Calculated properties

With DFT-PBEsol, we obtain for interstitial C at the asymmetric 48.9° grain boundary (1 -4 0)/(-10 -2 7) (Σ51) in bcc Mo (site ranked 24 of 123 from the most stable by a learned potential, 0.81 solute atoms per nm²) (remark: not checked against measurements) a segregation energy relative to the most stable bulk Mo site (negative = bound) of -1.80 eV.